First-principles data

compound & system & theory & remark & result \\
\hline
SiCl$_{4}$* → SiCl$_{3}$* + Cl* on the Ni-terminated δ-Ni$_{2}$Si(100) surface (b < a < c setting) with 15.3 Si/nm² preadsorbed & slab cell with a surface area of 1.05 nm² & harmonic transition-state theory on optB88-vdW//rev-vdW-DF2 & the same calculation in rev-vdW-DF2 missed its lab check on clean surfaces' barriers & log10 of the forward rate constant in s⁻¹ (200 °C) 4.9; log10 of the forward rate constant in s⁻¹ (300 °C) 6.2; log10 of the forward rate constant in s⁻¹ (400 °C) 7.1; log10 of the backward rate constant in s⁻¹ (300 °C, per site at unit coverages) -1.7; log10 of the reaction probability per collision from the gas (300 °C) -4.7 \\
reaction Al(CH3CH(CH2)CH3)Cl* → Al(CH3CH(CH2)CH3)* + Cl* on Al/Cu-terminated θ-CuAl2(101) & - & harmonic transition-state theory on RPBE//rev-vdW-DF2 & - & log10 of the forward rate constant in s⁻¹ (200 °C) 9.1; log10 of the forward rate constant in s⁻¹ (300 °C) 9.8; log10 of the forward rate constant in s⁻¹ (400 °C) 10.2; log10 of the backward rate constant in s⁻¹ (300 °C, per site at unit coverages) 8.8 \\
Al–CH$_{3}$CH(CH$_{2}$)CH$_{3}$ bond cleavage in Al(CH$_{3}$CH(CH$_{2}$)CH$_{3}$)(Cp)* to give Al(Cp)* and CH$_{3}$CH(CH$_{2}$)CH$_{3}$* on the Al/Rh-terminated (110) surface of RhAl & - & harmonic transition-state theory on optB88-vdW//rev-vdW-DF2 & the same calculation in rev-vdW-DF2 missed its lab check on barriers; an adsorbate's ring lies on the surface, and has nearly left its metal & log10 of the forward rate constant in s⁻¹ (200 °C) 4.7; log10 of the forward rate constant in s⁻¹ (300 °C) 6.4; log10 of the forward rate constant in s⁻¹ (400 °C) 7.5 \\
reaction SiH3CH3* → CH3* + SiH3* on Si-terminated CoSi2(111) precovered with 5.4 CH3 per nm² & slab cell with a surface area of 1.12 nm² & harmonic transition-state theory on optB88-vdW//rev-vdW-DF2 & the same calculation in rev-vdW-DF2 missed its lab check on clean surfaces' barriers; the surface itself rearranges & log10 of the forward rate constant in s⁻¹ (200 °C) -8.4; log10 of the forward rate constant in s⁻¹ (300 °C) -5.0; log10 of the forward rate constant in s⁻¹ (400 °C) -2.6; log10 of the reaction probability per collision from the gas (300 °C, if the layer doesn't block it) -16.2 \\
reaction HCO* → CH* + O* on Al-terminated D023-ZrAl$_{3}$(110) & - & harmonic transition-state theory on optB88-vdW//rev-vdW-DF2 & the same calculation in rev-vdW-DF2 missed its lab check on barriers & log10 of the forward rate constant in s⁻¹ (200 °C) 11.2; log10 of the forward rate constant in s⁻¹ (300 °C) 11.6; log10 of the forward rate constant in s⁻¹ (400 °C) 11.9; log10 of the backward rate constant in s⁻¹ (300 °C, per site at unit coverages) -7.4 \\
reaction Hf(HN(CH3)2)(N(CH3)2)2CpN* → Hf(N(CH3)2)2CpN* + HN(CH3)2* on Hf/N-terminated HfN(100) & - & harmonic transition-state theory on optB88-vdW//rev-vdW-DF2 & the same calculation in rev-vdW-DF2 missed its lab check on barriers; the barrier may be far too high, as the path may not begin at the reactant's lowest pose & log10 of the forward rate constant in s⁻¹ (200 °C) 3.8; log10 of the forward rate constant in s⁻¹ (300 °C) 5.7; log10 of the forward rate constant in s⁻¹ (400 °C) 7.1; log10 of the backward rate constant in s⁻¹ (300 °C, per site at unit coverages) 2.6 \\
dissociation of adsorbed HCOOH into adsorbed COOH and H on the Ir(211) surface precovered with 1.6 MeCp ligands per nm² & slab cell with a surface area of 1.82 nm² & harmonic transition-state theory on RPBE//rev-vdW-DF2 & - & log10 of the forward rate constant in s⁻¹ (200 °C) 11.1; log10 of the forward rate constant in s⁻¹ (300 °C) 11.3; log10 of the forward rate constant in s⁻¹ (400 °C) 11.5; log10 of the backward rate constant in s⁻¹ (300 °C, per site at unit coverages) 1.8 \\
step Rh(acac)3* → Rh(CH$_{3}$C(O)CHC(CH$_{2}$)O)(acac)2* + H* on the (211) face of rhodium precovered by 1.1 acetylacetonate adsorbates per nm² & 1.78 nm² cell, acac: acetylacetonate & harmonic transition-state theory on optB88-vdW//rev-vdW-DF2 & the same calculation in rev-vdW-DF2 missed its lab check on clean surfaces' barriers; the barrier may be too high, as the path starts above the reactants' lowest state; may be too fast, as any rise to the separated fragments isn't counted & log10 of the forward rate constant in s⁻¹ (200 °C) 2.3; log10 of the forward rate constant in s⁻¹ (300 °C) 3.9; log10 of the forward rate constant in s⁻¹ (400 °C) 5.0 \\
elementary step CH$_{3}$CH(CH$_{3}$)OH* → CH$_{3}$CH(CH$_{2}$)OH* + H* on Cl-covered Mo(110) with 8.0 preadsorbed Cl atoms per nm² & slab cell with a surface area of 1.12 nm² & harmonic transition-state theory on optB88-vdW//rev-vdW-DF2 & the same calculation in rev-vdW-DF2 missed its lab check on clean surfaces' barriers; the layer rearranges into a higher form than its reference, and a lower one may exist; the barrier may be too high, as the path starts above the reactants' lowest state; may be too fast, as any rise to the separated fragments isn't counted & log10 of the forward rate constant in s⁻¹ (200 °C) -4.8; log10 of the forward rate constant in s⁻¹ (300 °C) -1.8; log10 of the forward rate constant in s⁻¹ (400 °C) 0.3 \\
HBr* decomposition to Br* + H* on Si-terminated HfSi(210) (axis convention b < c < a) & - & harmonic transition-state theory on RPBE//rev-vdW-DF2 & the saddle is mainly another motion than the bond's breaking & log10 of the forward rate constant in s⁻¹ (200 °C) 12.9; log10 of the forward rate constant in s⁻¹ (300 °C) 12.9; log10 of the forward rate constant in s⁻¹ (400 °C) 12.9; log10 of the backward rate constant in s⁻¹ (300 °C, per site at unit coverages) 1.1; log10 of the reaction probability per collision from the gas (300 °C) -0.7 \\
elementary step Si$_{2}$H$_{6}$* → SiH$_{3}$SiH$_{2}$* + H* on the F-precovered (5.1 per nm²) Si-terminated IrSi(011) surface, axes b < a < c & slab cell with a surface area of 1.57 nm² & harmonic transition-state theory on RPBE//rev-vdW-DF2 & an adsorbed state may be short-lived; it may split as it lands; the reactant is unbound in this method, so this means little & log10 of the forward rate constant in s⁻¹ (200 °C) 10.3; log10 of the forward rate constant in s⁻¹ (300 °C) 10.7; log10 of the forward rate constant in s⁻¹ (400 °C) 10.9 \\
reaction CoCp(CO)2* → Co(CO)2* + (Cp)* on Co/Si-terminated CoSi(100) precovered with 5.1 I per nm² & slab cell with a surface area of 1.56 nm² & harmonic transition-state theory on optB88-vdW//rev-vdW-DF2 & the same calculation in rev-vdW-DF2 missed its lab check on clean surfaces' barriers; DFT didn't follow the whole path; may be too fast, as any rise to the separated fragments isn't counted & log10 of the forward rate constant in s⁻¹ (200 °C) -1.5; log10 of the forward rate constant in s⁻¹ (300 °C) 1.1; log10 of the forward rate constant in s⁻¹ (400 °C) 2.9; log10 of the reaction probability per collision from the gas (300 °C, if the layer doesn't block it) -13.5 \\
reaction Ru(chd)(CO)3* → Ru(cyclo[CH2CHCHCHCHCH])(CO)3* + H* on Ru(10-15) precovered with 1.2 chd per nm² & 1.69 nm² cell, chd: 1,3-cyclohexadiene & harmonic transition-state theory on rev-vdW-DF2 & this method missed its lab check on clean surfaces' barriers; an adsorbed state may be short-lived; no saddle, as the path falls straight to the products; may be too fast, as any rise to the separated fragments isn't counted & log10 of the forward rate constant in s⁻¹ (200 °C) 13.0; log10 of the forward rate constant in s⁻¹ (300 °C) 13.1; log10 of the forward rate constant in s⁻¹ (400 °C) 13.1 \\
the reaction SiHCl3* → SiCl3* + H* on Si-terminated Mo3Si(110) precovered with 3.7 PF3 per nm² & 1.35 nm² cell & harmonic transition-state theory on rev-vdW-DF2 & this method missed its lab check on clean surfaces' barriers; may be too fast, as any rise to the separated fragments isn't counted & log10 of the forward rate constant in s⁻¹ (200 °C) 7.7; log10 of the forward rate constant in s⁻¹ (300 °C) 8.4; log10 of the forward rate constant in s⁻¹ (400 °C) 8.9 \\
the reaction SiH3N(CH3)2* → SiH2N(CH3)2* + H* on Si-terminated NbSi2(10-12) precovered with 5.2 I per nm² & 1.53 nm² cell & harmonic transition-state theory on optB88-vdW//rev-vdW-DF2 & the same calculation in rev-vdW-DF2 missed its lab check on clean surfaces' barriers; an adsorbed state may be short-lived; the surface itself rearranges; the layer rearranges into a higher form than its reference, and a lower one may exist; no saddle, as the path falls straight to the products; may be too fast, as any rise to the separated fragments isn't counted & log10 of the forward rate constant in s⁻¹ (200 °C) 11.0; log10 of the forward rate constant in s⁻¹ (300 °C) 11.4; log10 of the forward rate constant in s⁻¹ (400 °C) 11.6 \\
reaction AlCl3* → AlCl2* + Cl* on Al-terminated Al3Ta(110) precovered with 8.6 CH3 per nm² & 1.4 nm² surface supercell & harmonic transition-state theory on r2SCAN+rVV10//rev-vdW-DF2 & the same calculation in rev-vdW-DF2 missed its lab check on clean surfaces' barriers; an adsorbed state may be short-lived; the layer has a lower arrangement that the search missed; no saddle was found on the path; may be too fast, as any rise to the separated fragments isn't counted & log10 of the forward rate constant in s⁻¹ (200 °C) -5.1; log10 of the forward rate constant in s⁻¹ (300 °C) -2.1; log10 of the forward rate constant in s⁻¹ (400 °C) 0.0 \\
Pt(111) surface reaction H* + Al(CH$_{3}$)* → CH$_{4}$* + Al* & - & harmonic transition-state theory on optB88-vdW//rev-vdW-DF2 & the same calculation in rev-vdW-DF2 missed its lab check on barriers & log10 of the forward rate constant in s⁻¹ (200 °C, per site at unit coverages) -3.8; log10 of the forward rate constant in s⁻¹ (300 °C, per site at unit coverages) -1.0; log10 of the forward rate constant in s⁻¹ (400 °C, per site at unit coverages) 1.0; log10 of the backward rate constant in s⁻¹ (300 °C, per site at unit coverages) 3.9 \\
splitting of surface-bound SiHCl$_{3}$ into adsorbed SiHCl$_{2}$ and one chlorine adatom on the silicon-terminated (112) face of tetragonal WSi$_{2}$ precovered with 14.5 fluorine atoms per square nanometer & slab cell with a surface area of 1.24 nm² & harmonic transition-state theory on rev-vdW-DF2 & this method missed its lab check on clean surfaces' barriers; the surface itself rearranges; the layer rearranges into a lower form than its reference; the layer has a lower arrangement that the search missed; counts from the reactant's rearranged layer; the top may be too high, as its layer is in a higher form than the reactant's; may include a further rebuilding of the surface; only an estimate, as no saddle converged & log10 of the forward rate constant in s⁻¹ (200 °C) -11.7; log10 of the forward rate constant in s⁻¹ (300 °C) -7.5; log10 of the forward rate constant in s⁻¹ (400 °C) -4.6 \\
H transfer from adsorbed SiH$_{3}$N(CH$_{3}$)$_{2}$ to the surface, leaving adsorbed SiH$_{2}$N(CH$_{3}$)$_{2}$, on Si-terminated C54-TiSi$_{2}$(111) already bearing 8.8 CH$_{3}$ per square nanometer & slab cell with a surface area of 1.36 nm² & harmonic transition-state theory on optB88-vdW//rev-vdW-DF2 & the same calculation in rev-vdW-DF2 missed its lab check on clean surfaces' barriers; the surface itself rearranges; an adsorbed state may be short-lived; it may split as it lands; the barrier may be far too high, as the path may not begin at the reactant's lowest pose; the layer rearranges into a higher form than its reference, and a lower one may exist; may include a further rebuilding of the surface; may be too fast, as any rise to the separated fragments isn't counted & log10 of the forward rate constant in s⁻¹ (200 °C) -2.4; log10 of the forward rate constant in s⁻¹ (300 °C) -0.1; log10 of the forward rate constant in s⁻¹ (400 °C) 1.6 \\
CH$_{3}$CH(CH$_{3}$)CH$_{3}$* → CH$_{3}$C(CH$_{3}$)CH$_{3}$* + H* on the Al-terminated NiAl(100) surface & - & harmonic transition-state theory on rev-vdW-DF2 & this method missed its lab check on barriers & log10 of the forward rate constant in s⁻¹ (200 °C) 0.6; log10 of the forward rate constant in s⁻¹ (300 °C) 2.6; log10 of the forward rate constant in s⁻¹ (400 °C) 4.0; log10 of the backward rate constant in s⁻¹ (300 °C, per site at unit coverages) -1.1; log10 of the reaction probability per collision from the gas (300 °C) -9.4 \\
H loss from cyclo[CH(CH$_{2}$CH$_{3}$)CH$_{2}$CH$_{2}$CH$_{2}$CH$_{2}$]* to the surface, giving cyclo[C(CH$_{2}$CH$_{3}$)CH$_{2}$CH$_{2}$CH$_{2}$CH$_{2}$]* + H*, on Al/Ru-terminated RuAl(110) & - & harmonic transition-state theory on RPBE//rev-vdW-DF2 & the reactant is unbound in this method, so this means little & log10 of the forward rate constant in s⁻¹ (200 °C) 0.7; log10 of the forward rate constant in s⁻¹ (300 °C) 2.8; log10 of the forward rate constant in s⁻¹ (400 °C) 4.3 \\
the reaction CH2C(CH2)NH2* → CH2C(CH2)NH* + H* on Ni/Si-terminated NiSi(010) (axes b < a < c) & - & harmonic transition-state theory on rev-vdW-DF2 & this method missed its lab check on barriers & log10 of the forward rate constant in s⁻¹ (200 °C) 5.6; log10 of the forward rate constant in s⁻¹ (300 °C) 6.9; log10 of the forward rate constant in s⁻¹ (400 °C) 7.7; log10 of the backward rate constant in s⁻¹ (300 °C, per site at unit coverages) 3.4 \\
Mo(CO)* → Mo* + CO* (β-Mo$_{2}$N(001), Mo/N-terminated) & - & harmonic transition-state theory on rev-vdW-DF2 & this method missed its lab check on barriers; an earlier saddle may be higher & log10 of the forward rate constant in s⁻¹ (200 °C) 10.7; log10 of the forward rate constant in s⁻¹ (300 °C) 11.2; log10 of the forward rate constant in s⁻¹ (400 °C) 11.5; log10 of the backward rate constant in s⁻¹ (300 °C, per site at unit coverages) 11.0 \\
reaction Al(CH$_{3}$)$_{2}$* → Al(CH$_{3}$)* + CH$_{3}$* on Al/Cu-terminated η2-CuAl(001) (axes b < c < a) & - & harmonic transition-state theory on optB88-vdW//rev-vdW-DF2 & the same calculation in rev-vdW-DF2 missed its lab check on barriers & log10 of the forward rate constant in s⁻¹ (200 °C) 10.1; log10 of the forward rate constant in s⁻¹ (300 °C) 10.7; log10 of the forward rate constant in s⁻¹ (400 °C) 11.1; log10 of the backward rate constant in s⁻¹ (300 °C, per site at unit coverages) 7.1 \\
the reaction [CH3][N]1[SiH]2[N]([CH3])[C]12[CH3]* → cyclo[C(CH3)(NCH3)N(CH3)SiH]* on Co(0001) & - & harmonic transition-state theory on rev-vdW-DF2 & this method missed its lab check on barriers; the path may rise further; it probably has a faster way to split; only an estimate, as no saddle converged; further bonds break past the saddle & log10 of the forward rate constant in s⁻¹ (200 °C) -1.8; log10 of the forward rate constant in s⁻¹ (300 °C) 0.1; log10 of the forward rate constant in s⁻¹ (400 °C) 1.4; log10 of the backward rate constant in s⁻¹ (300 °C) 10.2; log10 of the reaction probability per collision from the gas (300 °C) 0.0 \\
reaction Al(dmap)(CH$_{3}$)$_{2}$* → Al(CH$_{3}$)$_{2}$* + dmap* on Al-terminated Ni$_{2}$Al$_{3}$(10$\bar{1}$1) & dmap: 1-dimethylamino-2-propoxide & harmonic transition-state theory on RPBE//rev-vdW-DF2 & the barrier may be too low, as DFT didn't follow the whole path; DFT didn't follow the whole path & log10 of the forward rate constant in s⁻¹ (200 °C) 7.9; log10 of the forward rate constant in s⁻¹ (300 °C) 8.7; log10 of the forward rate constant in s⁻¹ (400 °C) 9.3; log10 of the backward rate constant in s⁻¹ (300 °C, per site at unit coverages) 5.4; log10 of the reaction probability per collision from the gas (300 °C) -7.9 \\
surface reaction Ni(C$_{2}$H$_{4}$)Cl_ads → NiCl_ads + C$_{2}$H$_{4}$_ads over Ni(111) & - & harmonic transition-state theory on RPBE//rev-vdW-DF2 & - & log10 of the forward rate constant in s⁻¹ (200 °C) 4.8; log10 of the forward rate constant in s⁻¹ (300 °C) 6.0; log10 of the forward rate constant in s⁻¹ (400 °C) 6.9; log10 of the backward rate constant in s⁻¹ (300 °C, per site at unit coverages) 10.9 \\